Relaxed structures from a DFT study of O on As's site next to Si on Ga's site in GaAs (F-43m)

They can include metastable forms, forms that only their symmetry keeps from distorting, and reference structures, such as a clean host or a free molecule. Many lattices were held, and may come from another functional. Learned potentials proposed many of the starting structures, and made any amorphous part.

A supercell with the defect (107 As, 107 Ga, 1 O and 1 Si atoms, charge -1, net moment 1 μB), relaxed in HSE06:
216
Lattice="0 0 -17.0037 17.0042 0 0 0 -17.0043 0" pbc="T T T"
Ga 5.722 -16.99 -16.988
Ga 2.776 -14.233 -16.978
Ga 8.522 -14.157 -17
Ga 11.32 -5.691 -16.997
Ga 14.126 -2.876 -16.961
Ga 8.516 -2.839 -16.998
As 1.436 -4.072 -15.766
As 1.319 -15.743 -15.738
As 7.113 -15.563 -15.573
As 12.742 -15.586 -15.58
As 4.232 -12.786 -15.605
As 15.592 -12.775 -15.591
As 9.927 -12.736 -15.579
As 1.415 -9.918 -15.591
As 7.06 -9.921 -15.587
As 12.77 -9.916 -15.584
As 4.233 -7.061 -15.604
As 9.9 -7.103 -15.581
As 15.607 -7.061 -15.595
As 12.706 -4.279 -15.559
As 7.085 -4.25 -15.588
As 4.281 -1.366 -15.583
As 9.921 -1.417 -15.578
As 15.529 -1.406 -15.61
Ga 2.802 -5.558 -14.28
Ga 2.79 -16.961 -14.217
Ga 8.514 -17.002 -14.158
Ga 0.035 -14.249 -14.248
Ga 5.66 -14.168 -14.165
Ga 11.339 -14.168 -14.164
Ga 2.823 -11.354 -14.18
Ga 8.493 -11.329 -14.169
Ga 14.188 -11.346 -14.172
Ga 0.001 -8.489 -14.177
Ga 5.643 -8.489 -14.177
Ga 11.341 -8.507 -14.169
Ga 8.494 -5.673 -14.165
Ga 14.172 -5.669 -14.169
Ga 5.667 -2.826 -14.179
Ga 16.977 -2.797 -14.236
Ga 14.157 -0.013 -14.171
Ga 11.32 -2.841 -14.146
As 4.232 -15.589 -12.767
As 15.593 -15.595 -12.774
As 1.401 -12.783 -12.781
As 4.235 -9.92 -12.764
As 9.918 -9.92 -12.751
As 15.598 -9.919 -12.752
As 7.069 -7.085 -12.753
As 1.428 -7.031 -12.807
As 4.233 -4.234 -12.777
As 15.607 -4.243 -12.777
As 1.408 -1.411 -12.785
As 7.079 -1.411 -12.753
As 9.927 -15.584 -12.735
As 12.766 -12.755 -12.746
As 7.078 -12.749 -12.75
As 12.756 -7.089 -12.749
As 9.9 -4.257 -12.735
As 12.739 -1.419 -12.737
Ga 2.821 -8.48 -11.359
Ga 2.813 -2.821 -11.354
Ga 0.001 -0.005 -11.35
Ga 5.648 -17.002 -11.345
Ga 2.824 -14.171 -11.344
Ga 8.497 -14.168 -11.331
Ga 14.193 -14.18 -11.338
Ga 0.008 -11.352 -11.342
Ga 5.657 -11.328 -11.338
Ga 11.342 -11.339 -11.336
Ga 8.499 -8.499 -11.339
Ga 14.177 -8.506 -11.332
Ga 0.001 -5.661 -11.349
Ga 5.644 -5.661 -11.349
Ga 11.341 -5.669 -11.331
Ga 8.485 -2.834 -11.327
Ga 14.184 -2.835 -11.346
Ga 11.343 -0.003 -11.313
As 1.415 -15.592 -9.919
As 7.067 -15.587 -9.922
As 12.781 -15.594 -9.904
As 4.239 -12.752 -9.923
As 9.923 -12.755 -9.917
As 15.604 -12.765 -9.905
As 1.42 -9.923 -9.917
As 7.082 -9.918 -9.921
As 12.758 -9.923 -9.915
As 4.235 -7.074 -9.919
As 9.919 -7.087 -9.918
As 15.599 -7.085 -9.919
As 7.06 -4.25 -9.917
As 12.77 -4.254 -9.921
As 1.415 -4.247 -9.92
As 4.236 -1.418 -9.923
As 9.909 -1.42 -9.915
As 15.595 -1.418 -9.917
Ga 8.494 -17.001 -8.508
Ga 0.008 -14.191 -8.474
Ga 5.658 -14.161 -8.504
Ga 11.354 -14.172 -8.504
Ga 2.825 -11.363 -8.476
Ga 8.506 -11.334 -8.504
Ga 14.182 -11.341 -8.498
Ga 0.008 -8.498 -8.488
Ga 5.658 -8.5 -8.511
Ga 11.342 -8.502 -8.499
Ga 2.823 -5.659 -8.485
Ga 8.494 -5.668 -8.509
Ga 14.188 -5.665 -8.491
Ga -0.001 -2.836 -8.489
Ga 5.645 -2.834 -8.494
Ga 11.348 -2.833 -8.509
Ga 2.821 -0.011 -8.495
Ga 14.2 -0.007 -8.47
As 4.248 -15.591 -7.085
As 9.919 -15.586 -7.101
As 12.771 -12.76 -7.078
As 7.083 -12.75 -7.089
As 4.24 -9.916 -7.087
As 9.923 -9.921 -7.083
As 15.604 -9.933 -7.074
As 1.403 -7.059 -7.058
As 7.079 -7.088 -7.09
As 12.766 -7.092 -7.083
As 9.928 -4.259 -7.102
As 4.232 -4.234 -7.054
As 15.593 -4.247 -7.062
As 1.418 -1.424 -7.062
As 7.088 -1.424 -7.09
As 12.756 -1.422 -7.082
As 15.634 -15.614 -7.026
As 1.437 -12.817 -7.021
Ga 5.704 -16.971 -5.693
Ga 8.521 -14.156 -5.682
Ga 14.184 -14.184 -5.654
Ga 5.658 -11.334 -5.677
Ga 11.354 -11.334 -5.666
Ga 2.825 -8.495 -5.668
Ga 8.497 -8.507 -5.67
Ga 14.194 -8.499 -5.659
Ga 5.66 -5.673 -5.671
Ga 11.34 -5.673 -5.67
Ga 8.523 -2.837 -5.681
Ga 11.334 0.001 -5.68
Ga 2.845 -14.272 -5.566
Ga 0.008 -11.364 -5.648
Ga 0.037 -5.593 -5.592
Ga 2.775 -2.863 -5.606
Ga 14.181 -2.825 -5.639
Ga 0.008 -0.074 -5.568
As 7.116 -15.576 -4.262
As 12.725 -15.577 -4.261
As 9.919 -12.737 -4.253
As 7.068 -9.916 -4.252
As 4.232 -7.072 -4.25
As 9.927 -7.102 -4.255
As 7.113 -4.265 -4.276
As 12.743 -4.257 -4.252
As 4.31 -1.404 -4.27
As 9.925 -1.42 -4.256
As 4.248 -12.753 -4.247
As 15.633 -12.811 -4.225
As 1.415 -9.92 -4.246
As 12.781 -9.933 -4.245
As 15.593 -7.064 -4.244
As 15.579 -1.46 -4.177
As 1.319 -4.104 -4.098
As 1.532 -15.8 -4.038
Ga 14.153 -16.983 -2.856
Ga 5.706 -14.143 -2.867
Ga 2.789 -5.623 -2.879
Ga 0.008 -14.269 -2.761
Ga 11.333 -14.158 -2.835
Ga 14.199 -11.367 -2.828
Ga 2.821 -11.343 -2.823
Ga 8.495 -11.329 -2.837
Ga 0.001 -8.488 -2.829
Ga 5.648 -8.494 -2.837
Ga 11.343 -8.524 -2.831
Ga 8.514 -5.679 -2.836
Ga 14.158 -5.666 -2.82
Ga 5.722 -2.85 -2.849
Ga 11.344 -2.833 -2.826
Ga 8.522 0.001 -2.836
Si 3.088 -0.178 -2.654
Ga 0.066 -2.466 -2.376
O 2.629 -1.261 -1.562
As 4.281 -4.257 -1.471
As 15.571 -15.653 -1.377
As 4.313 -15.567 -1.431
As 9.925 -15.582 -1.414
As 1.418 -12.776 -1.411
As 12.754 -12.754 -1.413
As 7.089 -12.747 -1.41
As 4.236 -9.915 -1.416
As 9.908 -9.922 -1.414
As 15.595 -9.921 -1.416
As 1.408 -7.053 -1.423
As 7.078 -7.084 -1.424
As 12.74 -7.101 -1.414
As 9.921 -4.259 -1.417
As 15.529 -4.227 -1.427
As 7.11 -1.417 -1.418
As 12.753 -1.42 -1.413
Ga 0.055 -0.448 -0.372
Ga 2.979 -2.624 -0.214
Ga 14.176 -14.194 -0.008
Ga -0.001 -11.349 0.002
Ga 5.645 -11.344 -0.001
Ga 11.346 -11.327 -0.001
Ga 2.813 -8.484 -0.013
Ga 8.484 -8.509 0
Ga 14.184 -8.492 0.001
Ga 5.667 -5.659 -0.008
Ga 16.977 -5.602 -0.037
Ga 11.343 -0.007 -0.001
